Simulation summary

HCHO adsorbed on bare cubic TaN(100), distorted, coverage 0.65 per nm², intact
functional: r2SCAN+rVV10
remark: the thin slab distorts; the surface is metastable, as it has a lower form
shortest bond length between an C atom of the adsorbate and an Ta atom of the surface: 2.26 Å
shortest bond length between an O atom of the adsorbate and an Ta atom of the surface: 1.91 Å
largest change in C-O bond length on adsorption: 0.262 Å
largest change in C-H bond length on adsorption: -0.011 Å